Within r2SCAN+rVV10, HCOOH adsorbed on Si(100)-(2×1), with one OH and one H on each dimer, and every OH on the same side of the row (coverage 0.85 per nm², intact) (remark: not checked against measurements; at best metastable, as a reacted form is lower in r2SCAN+rVV10) is found to have an adsorption energy E_ads (negative = exothermic) of -0.73 eV.
Within transition-state theory on rev-vdW-DF2//r2SCAN+rVV10, the reaction O-H* + MoCl5 → O-MoCl4* + HCl at a full inhibitor layer of 3-hexyne (bound by hexyne + H* → C6H11*; 2.5 per nm²), less one molecule per cell, on non-crystalline HfO2 with 6.7 surface OH groups per square nanometer (1.19 nm² periodic slab, gas held at 10 Pa) (remark: not checked against measurements; from a constrained structure, not a true saddle; one patch of a glass that a learned potential made; the true top may be higher; with estimated vibrations) is found to have a log10 of net reaction events per site per second at 250 °C, disregarding competing reactions of 4.1, a log10 of net reaction events per site per second at 400 °C, disregarding competing reactions of 4.1 and a log10 of net reaction events per site per second at 550 °C, disregarding competing reactions of 4.0.
CH2C(CH2)NH* dissociation to CH2C(CH2)N* + H* at the (111) surface of copper was studied in rev-vdW-DF2, where its N–H distance in the transition state, breaking bond equals 1.69 Å, its abs(ν_imag) at the TS, rigid slab equals 1188 cm⁻¹, its q_ads(TS), net Bader charge equals -0.87 e and its ZPE correction to the forward barrier equals -0.20 eV.
Within rev-vdW-DF2, the elementary step AlH(N(CH3)3)* → AlH* + N(CH3)3* over the Al/Ni-terminated NiAl(110) slab (remark: this method puts whole depositions too far uphill) is found to have a ΔEr (each adsorbed species calculated separately) of 0.06 eV.
Within RPBE ΔSCF on r2SCAN+rVV10 geometries, a Cl atom (bonded to Ta, and to Ti of the surface; one of 4 alike) of intact adsorbed TaCl5 on clean C54-TiSi2(001) slab (adsorbed at an areal density of 0.64/nm²) (remark: not checked against measurements; the thin slab distorts; the surface is metastable, as it has a lower form; at best metastable, as a reacted form is lower) is found to have a Cl 2p3/2 binding energy plus the adsorbate-free surface's work function, minus the 2p3/2 binding energy of Cl bonded to Ta in gaseous TaCl5 at 2.32 Å from its heavy neighbor of -3.16 eV.
Nb in place of one Sc atom 0.2 Å below the Al/Sc-terminated Al3Sc(111) surface was studied in BEEF-vdW on rescaled rev-vdW-DF2 geometries (remark: the same calculation in rev-vdW-DF2 missed its lab check on pure metals; run without spin, though it may be magnetic), where its formation energy of substitutional Nb on the Sc site (referenced to the elemental solids) equals 0.17 eV and its ΔE_seg (this site minus the equivalent site at 4.9 Å depth) equals -0.30 eV.
Within PBE0-D3(BJ)//ωB97X-D3(BJ), the electron-induced cleavage of a free Ge(NH2)2 molecule into neutral Ge(NH2), the NH2⁺ fragment ion and 2 outgoing electrons (remark: not checked against measurements) is found to have a thermochemical onset at 0 K of 14.60 eV.
Ni on the Al site at the (101)[010] symmetric tilt grain boundary of θ-CuAl2 (solute coverage 1.08 atoms/nm²) was studied in GGA-PBEsol (remark: not checked against measurements; a lower structure of the clean boundary exists), where its segregation energy from the same sort of site in bulk CuAl2 (negative if bound) at the most stable site equals -0.87 eV.
Within r2SCAN+rVV10, one Ti atom on free-standing monolayer 1H-MoSe2 with a vacancy of one Mo and all its six Se neighbours (remark: not checked against measurements; may not be converged; the empty opening is metastable; leaving the opening costs more) is found to have a through-sheet diffusion barrier from the deepest site of 0.70 eV.
N occupying the oxygen site in amorphous 1:1:2 In-Ga-Zn oxide (mean over 3 sites with 1 In + 1 Ga + 2 Zn around the replaced O) was studied in HSE06 hybrid DFT (remark: a learned potential made the glass; not checked against measurements, and a related check on crystals missed; a single hole may be bound too weakly), where its (+/0) level's depth below the conduction band minimum equals 1.24 eV, its (0/-) level's depth below the conduction band minimum equals 1.32 eV, its (+/0) level relative to the valence band maximum equals 1.26 eV and its (0/-) level relative to the valence band maximum equals 1.18 eV.
Within transition-state theory on ωB97M-V//PBE0-D3(BJ), the gas-phase reaction Cu(hfac)2 + H2 → CuH(hfac) + Hhfac (hfac: hexafluoroacetylacetonato) (remark: not checked against measurements; the saddle lies below the separated products; oxidative addition wasn't searched) is found to have a log10(k_obs/s⁻¹) under pseudo-first-order conditions, 100 Pa co-reactant, 200 °C of -9.7, a log10(k_obs/s⁻¹) under pseudo-first-order conditions, 100 Pa co-reactant, 300 °C of -7.1 and a log10(k_obs/s⁻¹) under pseudo-first-order conditions, 100 Pa co-reactant, 400 °C of -5.4.
Within scalar-relativistic r2SCAN, an isolated neutral He–Cu atom pair (lowest electronic state found, head-on collision, vs. center-of-mass energy) (remark: not checked against measurements) is found to have a classical turning point at 1000 eV of 0.223 Å and a classical turning point at 3000 eV of 0.1239 Å.
Sn_B in c-BP (1×10²⁰ cm⁻³ of defects in the +1 charge state, neglecting phonon-carrier scattering) was studied in PBEsol (partly with r2SCAN force constants) + T-matrix and Boltzmann transport (remark: the same calculation in r2SCAN missed its lab check on dopants that give free carriers; from a small supercell, whose images affect the defect strongly), where its lattice thermal conductivity at room temperature with a boundary scattering length of 20 nm equals 26.1 W/m·K, its lattice thermal conductivity at room temperature with a boundary scattering length of 100 nm equals 57.0 W/m·K and its lattice thermal conductivity at room temperature with a boundary scattering length of 1000 nm equals 90.2 W/m·K.
Within RPBE//rev-vdW-DF2, the reaction cyclo[CH2CH2CH2CHCHCH]* → chd* + H* on Si-terminated TiSi(210) (axes b < c < a) (chd: 1,3-cyclohexadiene) (remark: not checked against measurements) is found to have a ΔEr (each adsorbed species calculated separately) of 0.48 eV.
Within PBE0-D3(BJ)//ωB97X-D3(BJ), the gas-phase dissociation MgCl(OiPr) → Mg(OiPr) + Cl (remark: not checked against measurements) is found to have a bond dissociation energy (BDE) at 0 K of 4.64 eV.
water-induced Si–O bond scission in aqueous Si(OH)3-OSi(OH)3 (a molecular model of SiO2) (microsolvated by 4 additional waters, in pure water, associative channel) was studied in r2SCAN-D4/SMD//B3LYP-D4 (remark: this method missed its lab check; the change with temperature is unreliable), where its common logarithm of the transition-state theory (TST) rate per bond per second in pure water at 80 °C equals 1.5 and its common logarithm of the transition-state theory (TST) rate per bond per second in pure water at 160 °C equals 1.3.
Within transition-state theory on optB88-vdW//r2SCAN+rVV10, the reaction C4H12NOSi* + H2 → C4H13NOSi + H* at a full inhibitor layer of bis(dimethylamino)dimethylsilane (bound by SiMe2(NMe2)2 + H* → SiC4H12N* + C2H7N; 2.0 per nm²) on non-crystalline TiO2 with 4.1 surface OH groups per square nanometer (1.46 nm² periodic slab, gas held at 10 Pa) (remark: r2SCAN+rVV10 missed its lab check on layers' densities and losses; one patch of a glass that a learned potential made) is found to have an Arrhenius activation energy referenced to the adsorbed state at 250 °C of 1.79 eV, a log10 k_fwd (k_fwd in s⁻¹, adsorbed reactant) at 250 °C of -5.7, a common logarithm of the rate coefficient for the reverse process (per second) at 250 °C of 11.8, a kB T² d ln k_des/dT for the gaseous product at 250 °C of 1.03 eV, a log10 of the first-order rate constant for desorption of the gaseous product in s⁻¹ at 250 °C of 8.8 and a log10 of the reaction probability per impingement at T = 250 °C of -22.5.
Within ωB97X-D3(BJ), the gas-phase formation of BCl2NH2 and HCl from BCl3 and NH3 by protonolysis is found to have a d(B–N) of the new bond in the first product of 1.39 Å, a Mayer bond order (MBO) of the newly formed B–N bond in the first product of 1.57, a net atomic charge of B in the first product by Hirshfeld partitioning of 0.17 e, an interatomic distance R(H-Cl) of the newly created bond in the second product of 1.28 Å and a Mayer bond order between the newly bonded H and Cl atoms in the second product of 0.99.
Within LAK on r2SCAN geometries, an O atom (bonded to 1 In and 2 Ga at 1.82 to 2.18 Å) in amorphous 2:3:1 indium-gallium-zinc oxide (pristine, quenched model 1) (remark: such values missed their lab check; a learned potential made the glass) is found to have a ¹⁷O quadrupole coupling C_Q (eQV_zz/h) of 4.34 MHz.
the reaction 3 [Al(N(CH3)2)3]2(g) + Ru(tmm)(CO)3(g) → RuAl6(s) + 53/6 HN(CH3)2(g) + 55/6 CH3NCH2(g) + 4/3 CH3CCH(g) + 3 CO(g) + 1/2 H2(g) (tmm: trimethylenemethane) was studied in optB88-vdW//rev-vdW-DF2 (remark: this method missed its lab check, putting depositions too far uphill), where its electronic reaction energy ΔEr equals 24.86 eV, its reaction free energy at 200 °C with each gas at 1 bar equals 8.33 eV, its reaction free energy at 300 °C with each gas at 1 bar equals 5.19 eV and its reaction free energy at 400 °C with each gas at 1 bar equals 2.07 eV.
the 180° DW on (10-10) in wurtzite-type Al0.833Mg0.083Ti0.083N (inversion domain boundary of zigzag IDB* type, one randomly generated alloy arrangement with 216 sites) was studied in PBEsol on r2SCAN+rVV10 geometries (remark: not checked against measurements), where its domain wall energy equals 220 mJ/m².
C hopping between interstitial positions in Ir in Fm-3m (p(CH4) = p(H2) = 1 bar, assuming a dilute solution and no compound formation) was studied in PBEsol + harmonic transition-state theory on rescaled r2SCAN geometries and vibrations (remark: the same calculation in r2SCAN missed its lab check on diffusivities), where its log₁₀ of the permeability Φ (atoms m⁻¹ s⁻¹) at 100 °C equals -44.2, its log₁₀ of the permeability Φ (atoms m⁻¹ s⁻¹) at 400 °C equals -12.1 and its log₁₀ of the permeability Φ (atoms m⁻¹ s⁻¹) at 800 °C equals 3.0.
Within ωB97M-V//ωB97X-D3(BJ), gaseous CoCp2 is found to have a ground-state spin multiplicity (2S+1) of 2.
Within PBE0-D4//rev-vdW-DF2, the sublimation 1/3 Os3(CO)12(s) → OsC4O4(g) (molecular crystal, space group P21/c, 4 formula units per primitive cell) (remark: the same calculation in rev-vdW-DF2 missed its lab check on differences between like compounds) is found to have a static energy of sublimation ΔE_sub, phonons and molecular vibrations excluded of 212.4 kJ mol⁻¹ and an enthalpy of sublimation at 298 K of 206.2 kJ mol⁻¹.